optB88-vdW//rev-vdW-DF2 run on adsorbed ScCl₃ on Sc–Si-terminated ScSi(010) (lattice constants ordered c < a < b) (remark: the same calculation in rev-vdW-DF2 missed its lab check) finished: chemisorption or physisorption energy (negative if bound) = -4.13 eV, E_f [reference phases: Sc(s), HCl(g), H₂(g)] = -8.65 eV
r2SCAN molecular dynamics run on initially clean Cu(111) with 27.3 H atoms added per nm², recoil ejection of Cu from the surface, θ = 0° kick along the outward normal to Cu, anchored by 9 Cu-Cu and 4 Cu-H bonds, 0.98 Å below the highest atom, 0.66 nm² cell, 0 K (remark: not checked against measurements) finished: kinetic energy left in the outward centre-of-mass motion of CuH₂ once free of the surface, estimated for a recoil of 7.042 eV = 1.71 eV
RPBE on r2SCAN geometries run on elemental silver (Fm3̄m), vacancy-mediated Be diffusion, Ag-site substitutional–vacancy pair, vacancy also on the Ag site (remark: not checked against measurements) finished: migration barrier in all three dimensions = 0.28 eV, energy of the highest solute–vacancy exchange transition state above the lowest-energy solute–vacancy pair = 0.28 eV, Eb(solute–vacancy), with Eb > 0 for attraction = 0.05 eV
PBEsol with spin-orbit coupling run on an α-In2Se3-type monolayer of In2SSe2 (S-In-Se-In-Se from the bottom), relaxed from a polar start, fourfold metal below and sixfold above (remark: not checked against measurements; another form is lower than the polar one) finished: absolute Γ-point VBM position (referenced to the vacuum above) = -6.156 eV, energy of the conduction band bottom at the zone centre with the top-side vacuum level set to zero = -5.718 eV
HSE06-D3(BJ)//r2SCAN+rVV10 run on amorphous ZrF4, reaction Zr(C2H5)3* + F* + C2H6(g) → Zr(C2H5)4* + HF(g) at a top Zr atom (originally bonded to 6 F), 1.39 nm² cell (remark: not checked against measurements; one site of one small amorphous model) finished: ΔE_uptake of the ligand = 2.92 eV
HSE06 hybrid DFT run on c-boron nitride, vacancy on the N sublattice, total magnetic moment 0 μB for q = +1 and 1 μB for q = 0 finished: configuration coordinate displacement ΔQ for the +1/0 transition = 1.11 amu^½ Å, largest atomic displacement between the +1 and 0 charge states = 0.13 angstrom
r2SCAN+rVV10 run on otherwise H-covered Ge(001)-2×1, reaction CH2CH(CH3)2* → H* + CH2C(CH3)2(g) (β-hydride elimination; the group's β H atom goes to the Ge atom that bore the alkyl) at the two atoms of one dimer (Ge-CH2CH(CH3)2 and Ge-H), 2.56 nm² cell finished: formed H-Ge bond length in the final state (FS) = 1.54 angstrom
HSE06 ΔSCF on r2SCAN geometries run on zinc(II) selenide, Ge-for-Zn substitution, charge 0, atom: Se with 3 Zn at 2.44 Å and 1 Ge at 2.67 Å, 2.7 Å from the defect (remark: such values missed their lab check, which had only other elements) finished: Se 3d binding energy shift with respect to the pristine bulk = -0.34 eV
HSE06 on r2SCAN geometries run on amorphous In-Ga-Zn oxide (In:Ga:Zn = 4:1:1), O atom (neighbours Ga at 1.85 Å (which has 4 O), In at 2.06 Å (5 O), In at 2.14 Å (5 O); 2.33 Å from the defect) at an O vacancy (charge +2; the missing O was bonded to 2 In and 1 Ga; nearest metals In at 2.5 Å, Ga at 2.6 Å, In at 2.6 Å, In at 3.2 Å and In at 3.5 Å) (remark: such values missed their lab check; a learned potential made the glass) finished: oxygen-17 quadrupolar coupling C_Q = 5.86 MHz, electric field gradient asymmetry parameter = 0.13
r2SCAN meta-GGA run on alpha-quartz silicon dioxide, Ga-S pair (Ga_Si–S_O), charge +2, C1 symmetry, atom: the defect's S, with 1 O and 1 Si as neighbours finished: O-S-Si angle = 120 deg
r2SCAN meta-GGA run on Si₀.₅Ge₀.₅(100)-(2×1):H surface with one H bonded to each dimer atom, recoil ejection of SiH from the surface, kick 50° from the outward normal at a random open azimuth to the group SiH as a whole, which has 3 Si-Ge bonds to the surface and whose Si lies 1.47 Å below the highest atom, 1.22 nm² cell at 0 K (remark: Bader's method divides the host's own bonds unreliably) finished: QTAIM charge of the kicked Si atom prior to the kick = 0.91 e, average Bader charge on the bonded Ge neighbours prior to recoil = -0.13 e
r2SCAN+rVV10 run on bare GaSb(110), etch step CH2F2(g) → CH2F (on 1 Sb) + F (on 1 Ga) (CH2F2 breaking its C-F bond), 1.58 nm² cell (remark: not checked against measurements) finished: energy change on adsorption of the intact reactant (negative if bound) = -0.33 eV, ΔE_rxn from isolated reactants to product = -0.76 eV
B2GP-PLYP-D3(BJ)//ωB97X-D3(BJ) run on gas-phase dissociative attachment (e + TeH(NiPr₂) → NiPr₂⁻ + TeH) (remark: not checked against measurements) finished: thermodynamic threshold energy at 0 K = 0.90 eV
r2SCAN meta-GGA run on amorphous In-Ga-Zn-O (In:Ga:Zn = 5:1:6), In atom (bonded to 5 O; 2.85 Å from the defect) at an O vacancy holding one H (charge -1; as H on metal; the missing O was bonded to 3 In and 1 Ga; nearest metals In at 2.2 Å, In at 2.6 Å, Ga at 2.7 Å, In at 2.8 Å and In at 3.3 Å) (remark: not checked against measurements; a learned potential made the glass; it may ionize in a larger cell; metals trap two of the electrons, and in HSE06 such forms are almost never as stable as charge +1; without the cell's charged background, about 0.2 eV higher per unit of positive charge; with the core hole its sign may differ) finished: In 1s binding energy shift in the initial-state approximation, relative to the In mean in the pristine film = 0.26 eV, In 1s binding energy shift without final-state effects, relative to the same atom in the absence of the defect = 0.48 eV
HSE06 ΔSCF run on a-HfO₂ on a-In₂O₃, In atom (bonded to 5 O at 2.08 to 2.21 Å and 1 N at 2.27 Å; bonded to the added N; 3.4 Å into the amorphous In2O3 from the interface) at an O vacancy with added N (charge +5; 1.6 Å into the amorphous In2O3 from the interface) in a stack (remark: atoms' shifts narrowly missed their lab check; one small model of the interface; includes a wider rearrangement of the stack; atoms move off their sites) finished: ΔBE (In 3d, same atom, with defect minus without) = 0.90 eV
r2SCAN+rVV10 run on β-Si3N4(0001) with 6.0 OH and 6.0 NH per nm², C atom (bonded to 2 H, C and Al; C-C 1.53 Å, C-Al 2.00 Å) of intact adsorbed AlEt3, coverage 0.67 per nm² (remark: the surface is metastable, as it has a lower form) finished: length of the C–H bond = 1.10 angstrom, height z (z = 0 at the top heavy atom of the adsorbate-free surface) = 2.2 angstrom
rev-vdW-DF2 run on AlH(CH₃)(ads) on (Al,Sc)-terminated Al₃Sc(111) with I preadsorbed at 5.2 nm⁻², slab cell with a surface area of 1.16 nm² (remark: this method missed its lab check on clean surfaces) finished: formation energy from bulk Al and gaseous CH₄ = 0.01 eV
DD-PBE0 on HSE06 geometries run on sinoite (disilicon dinitride oxide), Ni-for-Si substitution, charge state -1, total spin 3/2, approximate point group C1 finished: net spin magnetization summed over all N sites = 0.61 electrons, net spin magnetization summed over all Ni sites = 2.13 electrons, net spin magnetization summed over all O sites = 0.20 electrons, net spin magnetization summed over all Si sites = 0.07 electrons
r2SCAN+rVV10 run on adsorbed SiHCl₃ on hydroxylated hexagonal-phase La₂O₃(0001) with a hydroxyl density of 10.0 OH nm⁻², undissociated, 0.83 molecules/nm² (remark: not checked against measurements; one of several forms of this termination; the surface is metastable, as it has a lower form; at best metastable, as a reacted form is lower in r2SCAN+rVV10) finished: E_slab+ads − E_slab − E_ads,free = -2.19 eV
harmonic transition-state theory on optB88-vdW//rev-vdW-DF2 run on surface reaction H₂(a) → 2 H(a) on ruthenium (101̄5) precovered with 1.8 dmpd per square nanometre, 1.69 nm² cell, dmpd: 2,4-dimethylpentadienyl (remark: the same calculation in rev-vdW-DF2 missed its lab check on clean surfaces' barriers) finished: log10 of the reverse rate constant in s⁻¹ at 300 °C, per site at unit coverages = 5.9
DFT-LDA run on Pca2₁ ZrO₂ with 12.5% Sc on cation sites, compensated by vacancies on 3.12% of O sites, Zr₂₈Sc₄O₆₂ SQS (one configuration), (001) film strained biaxially by +2%, collective polarization reversal, anions crossing the cation planes, Pbcm-mediated (remark: the same calculation in r2SCAN+rVV10 missed its lab check; the polar phase is strongly distorted; real films switch at far lower fields) finished: intrinsic Ec from the steepest slope of the path (forward) = 16.8 MV/cm, intrinsic switching field from the maximum slope of the energy path, backward = 16.5 MV/cm
ωB97X-D3(BJ) run on intermediate species in the vapor-phase ligand exchange of MoH(O)₂Cl with BH₃ producing MoH₂(O)₂ and BH₂Cl, on the singlet surface, new bonds made with the old ones still present finished: entropy relative to the separated reactants at 298 K and 1 bar = -145.3 J/(mol K), molybdenum–boron interatomic distance for the additional bond joining the reactants = 2.62 angstrom, Mo-B MBO (additional reactant–reactant bond) = 0.23, Hirshfeld partial charge summed over the first reactant's atoms = 0.15 e
PBE0-D3(BJ)/SMD//B3LYP-D4 run on aqueous acid etch step on an oxidized Ti nitride surface (cluster TiF₃-NHTi(OH)₃, Ti-N bond hydrolyzed with H₃O⁺), 1 M etchant, +3 explicit H2O, hydrolytic cleavage (remark: this method missed its lab check; includes the metal's uptake of water; the metal may hold too few waters; forms with a further bridge, which can be much lower, were left out) finished: Gibbs energy change ΔG for forming the prereaction complex from the separated reactants at 25 °C = -61.4 kJ mol⁻¹, relative free energy of the transition state with respect to the separated reactants, Ti-N scission and H transfer at 25 °C = -24.1 kJ mol⁻¹, ΔG(separated reactants → product complex) at 25 °C = -124.9 kJ mol⁻¹
TASK run on B on Si's site with added H near the interface of HfO2 on Si(001), 3.1 Å into the Si from interface 1, the upper (001) face of Si against HfO2 (remark: one site in one model; shallow levels aren't counted; the passivant doesn't stay bonded at the defect; its depth differs with its charge) finished: q for all EF within the Si band gap = 0.00 e
LAK on r2SCAN geometries run on amorphous Ga-Zn oxide (Ga:Zn = 1:5), H atom (neighbours Zn at 1.65 Å (which has 2 O), Zn at 1.73 Å (3 O); nearest O at 2.56 and 2.79 Å) at an O vacancy holding one H (charge 0; as H on metal; the missing O was bonded to 1 Ga and 2 Zn; nearest metals Zn at 1.6 Å, Ga at 1.9 Å, Zn at 1.9 Å, Zn at 3.1 Å and Zn at 3.5 Å) (remark: not checked against measurements; a learned potential made the glass; it may ionize in a larger cell; this form is never the stable one in HSE06) finished: one-third of the trace of the ¹H hyperfine tensor = 125 MHz, weakest principal hyperfine coupling to the hydrogen-1 nucleus = 121 MHz, principal value of A(¹H) with the second-largest magnitude = 124 MHz, ¹H hyperfine coupling tensor principal component (largest in magnitude) = 129 MHz
HSE06-D3(BJ) on r2SCAN+rVV10 geometries run on one O atom on free-standing graphene with a divacancy whose 4 rim atoms each carry one H (remark: r2SCAN+rVV10 missed the one such barrier measured; a trap on the path costs more to leave; only between two bound sites, not for getting free; partly strain, at r2SCAN+rVV10's lattice constant) finished: energy barrier for passing through the sheet from the landing site = 1.40 eV
HSE06 hybrid DFT run on monoclinic ZrO2 (P21/c), Ga on Zr's site next to Ta on Zr's site, charge -1, spin 1/2, about C1 symmetry, nucleus: Ga with 6 O at 1.92 to 2.23 Å, part of the defect, 3.71 Å from the atom with the most spin (remark: the isotropic part lacks core polarization) finished: isotropic hf interaction constant a of ⁶⁹Ga = 31.5 MHz, anisotropic part (A∥ − a_iso)/2 of the ⁶⁹Ga hyperfine interaction = 0.63 MHz
r2SCAN molecular dynamics run on Br-passivated 2×1 Si(100) surface with each dimer atom capped by a single Br, one impact of a neutral 5 eV F atom, incident along the surface normal, on a trajectory passing 0.93 Å from the Br atom 2.1 Å above the top and 0.70 Å from the Si atom at the top, substrate at 0 K, depth measured down from the topmost host atom, negative above it (remark: one trajectory, not a mean) finished: distance from the projectile to the nearest atom at 1.2 fs = 3.39 angstrom, distance from the projectile to the nearest atom at 9.6 fs = 2.79 angstrom, distance from the projectile to the nearest atom at 18 fs = 2.20 angstrom, distance from the projectile to the nearest atom at 26.4 fs = 1.66 angstrom, distance from the projectile to the nearest atom at 30.9 fs = 1.52 angstrom, distance from the projectile to the nearest atom at 38.3 fs = 1.72 angstrom
RPBE on r2SCAN geometries run on AlAs (F-43m), recoiling As atom, bonded to 4 Al, 144-atom cell at 0 K, kicked along [0.17 -1 0.01], 48° from pointing at a bonded neighbour, on a line that passes 1.6 Å from the Al atom 4.4 Å ahead, one trajectory after a recoil of 17.2 eV (remark: not checked against measurements) finished: maximum potential energy along the trajectory relative to the perfect crystal = 12.07 eV
ωB97M-V//ωB97X-D3(BJ) run on gas-phase dissociation Hf(SiCl3)(NMe2)3 → Hf(SiCl3)(NMe2)2 + NMe2 (remark: not checked against measurements) finished: bond dissociation energy at 0 K = 4.54 eV
RPBE//r2SCAN+rVV10 run on (001) facet of CuCl₂, reaction Cu(NH2)* + Cl* + NH3(g) → Cu(NH2)2* + HCl(g) at a top Cu atom (originally bonded to 4 Cl), 1.67 nm² slab cell (remark: not checked against measurements; a lower magnetic state may exist; another spin state is close in energy; its electronic state is in doubt) finished: ΔE_uptake of the ligand = 0.40 eV
r2SCAN meta-GGA run on Ge on Ga's site with added H near the interface of SiO2 on the polar faces of GaN, d = 3.2 Å into GaN, interface 1: Ga-polar GaN(0001)/SiO₂ (remark: one site in one model; not checked against measurements) finished: energy gain on capture of a free H atom (positive if bound) without change of the charge state +1 = 0.86 eV, energy gain on capture of a free H atom (positive if bound) without change of the charge state 0 = 0.46 eV, Eb vs. free H atom (EF = EV of GaN, positive when bound) = 2.61 eV, H removal energy referenced to the free atom at EF = (Ec + Ev)/2 of GaN (positive if bound) = 1.43 eV, binding energy relative to an isolated H atom with the Fermi level at the conduction band minimum of GaN (positive = bound) = 0.73 eV